rev-vdW-DF2 run on IrCl adsorbed on Si-terminated IrSi(011) (axes b < a < c) (remark: this method missed its lab check) finished: reaction energy of formation from solid iridium, gaseous HCl and gaseous H₂ = -0.22 eV
PBE0-D3(BJ)//ωB97X-D3(BJ) run on gas-phase dissociative electron attachment e⁻ + Te(iPr)F → Te(iPr)⁻ + F (remark: not checked against measurements) finished: 0 K thermochemical limit for the reaction = 1.78 eV
r2SCAN+rVV10 run on perovskite SrTiO3, (001) film at +2% biaxial strain, space group Ima2, pseudocubic axes a ≤ b (remark: not checked against measurements; omits the quantum motion that keeps real SrTiO3 non-polar) finished: average Ti polar off-centering along a = 0.115 angstrom, average Ti polar off-centering along b = 0.115 angstrom, mean Ti polar displacement along the c axis = 0.000 angstrom
rev-vdW-DF2 run on elementary step cyclo[C(C(CH₂)(CH₃))CH(O)CHC(CH₂)CHCH]* -> cyclo[C(C(CH₂)₂)CH(O)CHC(CH₂)CHCH]* + H* on the Ru(0001) surface (remark: this method missed its lab check) finished: energy barrier for the surface reaction from the adsorbed initial state = 0.09 eV
HSE06 on r2SCAN geometries run on amorphous Ga-Zn oxide (Ga:Zn = 1:1), H atom (neighbours Ga at 1.67 Å (which has 3 O), Zn at 1.70 Å (3 O); nearest O at 2.62 and 2.72 Å) at an O vacancy holding one H (charge -1; as H on metal; the missing O was bonded to 2 Ga and 2 Zn; nearest metals Zn at 1.9 Å, Ga at 2.1 Å, Ga at 2.1 Å, Zn at 2.2 Å and Zn at 3.2 Å) (remark: such values missed their lab check, which had only other elements; a learned potential made the glass; metals trap two of the electrons, and in HSE06 such forms are almost never as stable as charge +1) finished: electric quadrupole coupling constant C_Q of the ²H nucleus = 0.067 MHz, EFG tensor asymmetry = 0.46
HSE06 on r2SCAN geometries run on a-In–Ga–Zn–O with cation ratio In:Ga:Zn = 1:1:2, O atom (bonded to 2 Ga and 1 Zn; 3.21 Å from the defect) at an O vacancy (charge +2; the missing O was bonded to 2 In and 2 Zn; nearest metals Zn at 1.7 Å, In at 2.6 Å, Ga at 3.0 Å, Zn at 3.1 Å and Zn at 3.2 Å) (remark: such values missed their lab check; a learned potential made the glass; includes a lasting rearrangement of the glass) finished: ¹⁷O C_Q = 4.92 MHz
HSE06 run on O₂ interstitial in amorphous InGaZnO₄ (remark: a learned potential made the glass; not checked against measurements, and a related check on crystals missed) finished: standard deviation over sites beside voids of the effective correlation energy U = 0.48 eV
rev-vdW-DF2 run on splitting of CNCO* into co-products CN* and CO* on the (0001) face of cobalt finished: dTS(N-C), breaking bond = 1.66 angstrom, magnitude of the TS imaginary frequency with the slab atoms held fixed = 366 cm^-1, net adsorbate charge at the transition state from Bader analysis = -1.06 e, zero-point energy correction to the forward activation energy = -0.11 eV